With DFT-PBEsol, we obtain for tetragonal Li$_2$InBS$_4$ in I-4 an elastic constant C33 of 69.07 GPa, an elastic constant C44 of 35.38 GPa, a Poisson's ratio (Hill average) of 0.303, a longitudinal speed of sound in a polycrystal of 5.237 km/s, a transverse speed of sound in a polycrystal of 2.784 km/s and an elastic Debye temperature of 350.4 K.
With optB88-vdW, we obtain for rhombohedral lanthanum dibromide (LaBr$_2$) in R3m (+1.2% biaxial strain parallel to (0001)) a mean Fermi velocity of 0.958 10⁵ m/s, an energy relative to the unstrained cell of 1.494 meV/atom and a mean in-plane stress, positive in tension of 0.608 GPa.